Q: What does HSE06 ΔSCF on r²SCAN+rVV10 geometries give for a surface F atom (bonded to Hf; 0.5 Å below the adsorbate-free surface's top heavy atom) beside intact adsorbed PH3 on HfO2(-111) (monoclinic, fluorinated, F coverage 18.3 nm⁻²) (coverage 0.76 per nm²) (remark: its lab check passed, but had no case like this; the surface is metastable, as it has a lower form; a bond of the surface opens)?
A: The F 1s binding energy (referenced to the vacuum level of the adsorbate-free surface, calibrated to one measured line) is 691.19 eV.